Computed values

Task: estimate the r2SCAN+rVV10//rev-vdW-DF2 result for the (101) face of NiSi in Pnma (outer planes as cut: Si/Si/Ni2/Ni at depths of 0.0/0.6/0.8/2.2 Å, axes: 5.2 × 3.4 × 5.6 Å) (remark: not checked against measurements).
Answer: work function φ 5.11 eV
When NiSi (Pnma) is measured, the work function is 4.82 eV.